At the DFT (r2SCAN) level, an In atom (bonded to 5 O; 3.49 Å from the defect) at interstitial H (charge -1; as H on metal; nearest metals Ga at 1.5 Å, Ga at 3.0 Å, Ga at 3.0 Å, Ga at 3.2 Å and Ga at 3.3 Å) in a-In-Ga-O (cation ratio In:Ga = 1:5) (remark: not checked against measurements; a learned potential made the glass; usually not the lowest form at this charge; without the cell's charged background, about 0.2 eV higher per unit of positive charge; with the core hole its sign may differ) shows an initial-state indium 1s core-electron binding energy minus its mean value in the film without defects of 0.49 eV and a ΔEB(In 1s, initial state) with respect to the same site in the defect-free cell of -0.05 eV.